Q: What does r2SCAN with hybrid band edges give for an amorphous Ti0.4Si0.6O2 gate dielectric on 4H-SiC (remark: a learned potential made the glass; this method failed a lab check: barrier for electrons)?
A: The conduction band offset (barrier for electrons) is 1.088 eV.